DFT results

Formula, System, Method, Si-N distance (bond to the leaving group) [Å], Magnitude of the imaginary frequency [cm-1]
second transition state for hydrolysis of the Si–N bond in the SiBN cluster model Si(OH)3-NHBH2 in water, "3 further explicit waters, in pure water, associative path; at this point: Si-N breaks and H transfer", B3LYP-D4/C-PCM, 1.917, 956
third transition state in the aqueous cleavage of the Si-N bond of Si(NH2)F2-NH2 (a cluster model of silicon nitride) by acid hydrolysis with H3O⁺, "3 further explicit waters, etchant at 1 mol/L, associative path; at this point: H transfer", B3LYP-D4/C-PCM, 1.774, 650